{"formula": "perovskite-type ScRh3B(211) surface", "xc": "r²SCAN", "work function Φ [eV]": 4.30}
{"formula": "ZnIn2GeN4", "sg": "No. 7", "xc": "r²SCAN", "shear modulus μ [GPa]": 74, "elastic modulus [GPa]": 193}